DFT results

[HSE06 hybrid DFT] BiFe₂AsO₆ (space group Cmc2₁): average altermagnetic spin splitting (HSE06) = 0.085 eV
[a test of r²SCAN+U's magnetic order (no splitting calculated)] LiNiO₂ (space group P2₁/c) (remark: not an altermagnet): average altermagnetic spin splitting (HSE06) = 0.000 eV